Calculated properties

Task: estimate the SevenNet-l3i5 (machine-learned potential) result for a (001) slab of B1 YN (9.8 Å thick film).
Answer: surface energy 0.91 J/m^2

Q: What does AM05 give for Ag6SnSb (Pmm2)?
A: The density of states within about 0.4 eV of the Fermi energy is 0.268 states/eV per atom.